First-principles data

At the WC level, the (10-10) surface of BaNiGa2 (R-3m) (slab thickness = 3.6 Å) (remark: doubtful: it includes the strain energy of another functional's geometry) shows a surface energy of 1.18 J/m2. According to HSE, the (101) surface of LaTaO4 (I41/a) (9.7 Å film) has a computed smallest direct gap of 5.370 eV.